r2SCAN gives barium lead titanium oxide (Ba2PbTiO6) (space group Pmc21) an energy separation to the next conduction band at the CBM of 2.35 eV, a smallest energy separation to the next band among states near the valence band maximum of 0.00 eV, a hole effective mass in the lightest direction of 1.60 m0, a maximum eigenvalue of the hole effective-mass tensor of 3.33 m0, a magnitude of the exchange splitting of the valence band edge of 0.00 eV and a splitting between the top two valence bands at the VBM of 0.03 eV. r2SCAN gives Sn2Ge2SeS3 (space group Pm) an energy separation to the next conduction band at the CBM of 0.20 eV, a smallest energy separation to the next band among states near the valence band maximum of 0.20 eV, a hole effective mass in the lightest direction of 0.26 m0, a maximum eigenvalue of the hole effective-mass tensor of 2.64 m0, a magnitude of the exchange splitting of the valence band edge of 0.00 eV and a splitting between the top two valence bands at the VBM of 0.57 eV. r2SCAN gives K2SnSi3O9·H2O (space group P212121) an energy separation to the next conduction band at the CBM of 1.09 eV, a smallest energy separation to the next band among states near the valence band maximum of 0.00 eV, a hole effective mass in the lightest direction of 4.51 m0, a magnitude of the exchange splitting of the valence band edge of 0.00 eV and a splitting between the top two valence bands at the VBM of 0.00 eV. r2SCAN predicts that BaCa2MgCd5AsP5 (space group Cm) has an energy separation to the next conduction band at the CBM of 0.31 eV, a smallest energy separation to the next band among states near the valence band maximum of 0.00 eV, a hole effective mass in the lightest direction of 0.38 m0, a maximum eigenvalue of the hole effective-mass tensor of 0.77 m0, a magnitude of the exchange splitting of the valence band edge of 0.00 eV and a splitting between the top two valence bands at the VBM of 0.01 eV.